Computed values

NiTh5N4 [Cmcm] by r²SCAN → shear modulus 74 GPa, Young's modulus 192 GPa
Cs10MoAs14O3SI2 [P1], (001) surface by r2SCAN+rVV10 → specific surface energy 0.1 J/m2
Sc2VCr2Ge4 [Pnma] by r²SCAN → maximum local magnetic moment 2.86 μ_B, volume magnetization μ$_{0M}$ 0.00 T, Fermi-level spin polarization magnitude 0.00 %
LaAu$_2$InO$_4$ (lanthanum gold indium oxide) [P-3c1, #165] by r²SCAN → density 9.05 g/cm³, formation energy ΔE$_{cp}$ relative to the most competing phases 196 meV atom⁻¹, E$_{coh}$ 4.71 eV per atom
La2Ge2VN5 [Cmc21], no spin by r²SCAN → V/N 17 Å³ per atom
MnTh2N3 [Immm], (015) surface by GGA-PBEsol → specific surface energy 1.7 J/m2
Gd2NbO5 [C2/m] by r²SCAN → density 7.20 g/cm³, formation energy ΔE$_{cp}$ relative to the most competing phases 6 meV atom⁻¹, E$_{coh}$ 7.03 eV per atom
Cs$_3$Li$_2$Al$_3$TiF$_{18}$ [R3m, #160] by r²SCAN → V/N 17 Å³ per atom
Ba3LaWAs5 [P-1] by r²SCAN → calculated energy gap 0.7 eV
BeSb2 [I41/amd] by r2SCAN+rVV10 → net magnetic moment μ 0.0 μB per atom
Sc2VN3 [C2/m] by r²SCAN → net magnetic moment μ 0.0 μB per atom
Zn$_2$InCrS$_5$ (zinc indium chromium sulfide) [P3m1, #156] by r2SCAN+rVV10 → calculated smallest valence-to-conduction band separation at the same k-point 0.32 eV
Fe$_2$CuGe (iron copper germanide) [P6$_3$/mcm, #193] by r²SCAN → density 8.32 g/cm³, formation energy ΔE$_{cp}$ relative to the most competing phases 54 meV atom⁻¹, E$_{coh}$ 4.27 eV per atom, total density of states (TDOS) at E$_F$ 0.49 per eV per atom
Zn$_2$MoO$_5$ (zinc molybdenum oxide) [C2, #5] by r²SCAN → density 5.24 g/cm³, formation energy ΔE$_{cp}$ relative to the most competing phases 135 meV atom⁻¹, E$_{coh}$ 4.61 eV per atom
CrVO4-type AlPO$_4$ by diffusion Monte Carlo on cohesion (with LDA's fixed nodes) → atomisation energy per atom calculated with diffusion QMC 5.84 eV per atom
intermetallic LuCr$_2$Ga$_4$ [I4/mmm, #139] by GGA-PBEsol → formation energy from the elements -0.3 eV per atom
Sr5ZnP4 [Cmcm], no spin by r²SCAN → formation energy from the elements -1.2 eV per atom
intermetallic Na$_2$HgSn [Cmcm, #63] by r²SCAN → net magnetic moment μ 0.0 μB per atom
TcAs$_4$ (technetium arsenide) [Cc, #9] by r²SCAN → V/N 19 Å³ per atom
Ba5Re3O11 [Immm] by HSE → formation energy from the elements -2.2 eV per atom
BaCrHfO$_6$ (barium chromium hafnium oxide) [P-1, #2] by r²SCAN → density 6.07 g/cm³, formation energy ΔE$_{cp}$ relative to the most competing phases 64 meV atom⁻¹
Cu$_3$WSe$_5$ (copper tungsten selenide) [P-42$_1$m, #113] by r2SCAN+rVV10 → formation energy from the elements -0.3 eV per atom
Fe14O19(OH)4·H2O [C2] by r2SCAN+U+rVV10 → V/N 9 Å³ per atom
NiSi (nickel silicide) [Pmmn, #59] by PBEsol+DMFT at 600 K with a fixed double counting → magnetic-ion contribution to the states at the poorer edge of the DMFT gap (0 if there is no gap or a wide band sets it) 0.00 %
Y$_3$TiO$_6$ (yttrium titanium oxide) [P-1, #2] by r2SCAN+U → maximum local magnetic moment 0.67 μ_B, volume magnetization μ$_{0M}$ 0.00 T, ferromagnetic stabilization energy relative to the lowest competing magnetic order -4 meV per magnetic atom
2H-SiC [P6$_3$mc, #186] by r2SCAN+rVV10 → density 3.23 g/cm³, formation energy ΔE$_{cp}$ relative to the most competing phases -319 meV atom⁻¹, E$_{coh}$ 6.58 eV per atom [observed: density 3.2 g/cm³ (2H wurtzite, single crystal, X-ray density, X-ray diffraction); SiC (phase not stated): cohesive energy 283 kcal/mol (heat of vaporization)]
Nb$_8$V$_{10}$Sn$_5$SbH$_2$ [Pmmm, #47] by GGA-PBEsol → density 8.19 g/cm³, formation energy ΔE$_{cp}$ relative to the most competing phases 89 meV atom⁻¹, total density of states (TDOS) at E$_F$ 0.89 per eV per atom
intermetallic CoRhBi [P4/nmm, #129] by r2SCAN+rVV10 → formation energy from the elements 0.1 eV per atom
Mn$_2$WO$_4$ (manganese tungsten oxide) [P2$_1$/c, #14] by r2SCAN+U → V/N 11 Å³ per atom
Be$_{26}$Si$_3$P$_{16}$ [C222, #21] by HSE → calculated smallest valence-to-conduction band separation at the same k-point 0.82 eV
CsVSe$_2$ (cesium vanadium selenide) [I-42d, #122] by r2SCAN+rVV10 → formation energy from the elements -1.1 eV per atom
Ti$_4$N (titanium nitride) [Cmmm, #65], (201) surface by r²SCAN → specific surface energy 2.1 J/m2